Simulation summary

With r²SCAN+rVV10, we obtain for the etch step (*O)2GeF2 + HF(g) + H2O(g) → (*O)GeF3 + *OH + H2O(g) (HF breaking the Ge-O back bond, with H2O as the proton's relay; once the site has reacted with 1 HF; Ge in place of the reacting Si atom) on low-cristobalite SiO₂(101) carrying 4.9 single silanol (≡Si–OH) sites per nm² (supercell cross-section 1.63 nm²) (remark: the saddle may be that of another motion) a ΔZPE‡ (relative to the adsorbed state) of 0.02 eV and a zero-point correction to the barrier measured from the separated reactants of 0.20 eV.
With r²SCAN+rVV10, we obtain for the etch step (*Si)2(*SiI)SiI + H2O(g) + H2O(g) → (*Si)2(*SiI)Si(OH) + HI(g) + H2O(g) (H2O replacing I, with a second H2O as the proton's relay) on I-terminated Si(100)-(2×1) (one I per dimer atom) (supercell cross-section 1.18 nm²) (remark: includes the strain of a crowded layer) a ΔZPE‡ (relative to the adsorbed state) of -0.02 eV, a zero-point correction to the barrier measured from the separated reactants of 0.10 eV, a zero-point energy correction to the co-adsorption energy of the two reactant molecules of 0.12 eV and a ZPVE term in ΔEr (sep. reactants → sep. products) of -0.08 eV.